First-principles data

## gaseous Ti(OMe)4(SMe2), name: (dimethyl sulfide)tetramethoxotitanium
ωB97X-D3(BJ) results
shortest Ti-O distance (center to ligand): 1.805 Å
longest Ti-O distance (center to ligand): 1.834 Å
Ti-S distance: 2.742 Å
smallest O-Ti-O angle: 99 degrees
largest O-Ti-O angle: 121 degrees
smallest O-Ti-S angle: 79 degrees